How well do first-principles methods describe NaOH (Cmcm)?

Formation energy. Calculations give -1.439 eV/atom with r2SCAN and -1.471 eV/atom with r²SCAN+rVV10. Experiment gives -427 kJ/mol, or -1.48 eV/atom (formation enthalpy, 298 K), -425.8 kJ/mol, or -1.471 eV/atom (formation enthalpy, 298 K), -425.93 kJ/mol, or -1.4715 eV/atom (formation enthalpy, 298 K) and -425 kJ/mol, or -1.47 eV/atom (formation enthalpy, rhombic, 298 K).

Density. Calculations give 2.39 g/cm³ with r²SCAN+rVV10 and 2.32 g/cm³ with r2SCAN. Experiment gives 2.03 g/cm³.

Cohesive energy. Calculations give 3.52 eV/atom with r2SCAN and 3.58 eV/atom with r²SCAN+rVV10. Measurements give 999.75 kJ/mol, or 3.4539 eV per atom (enthalpy of atomisation at 298.15 K).